Computed values

1. bare Ge(100) p(2×2) surface with tilted dimers, surface Ge atom (bonded to 3 Ge, and to C of the adsorbate; 0.5 Å below the adsorbate-free surface's top heavy atom) beside intact adsorbed acetylacetone (enol), surface coverage 0.78 nm⁻²: HSE06 ΔSCF on r²SCAN+rVV10 geometries (remark: a 3p hole stands in for the 3d one) core-level Ge 3d5/2 binding energy (from the vacuum level of the adsorbate-free surface, calibrated to one measured line) 33.78 eV, core-level Ge 3d5/2 binding-energy shift (relative to the substrate's own line) -0.04 eV
2. bare Si0.5Ge0.5(100), with buckled dimers (p(2×2)), surface Ge atom (bonded to 3 Si, and to Si of the adsorbate; 0.5 Å below the adsorbate-free surface's top heavy atom) beside reacted SiHCl3 (split into Cl2HSi (on Ge) and Cl (on Si)), coverage 0.82 per nm²: HSE06 ΔSCF on r²SCAN+rVV10 geometries (remark: its lab check passed, but had no case like this; one random arrangement of the alloy; a 3p hole stands in for the 3d one; other products may be lower) core-level Ge 3d5/2 binding energy (from the vacuum level of the adsorbate-free surface, calibrated to one measured line) 34.17 eV, core-level Ge 3d5/2 binding-energy shift (relative to the substrate's own line) 0.23 eV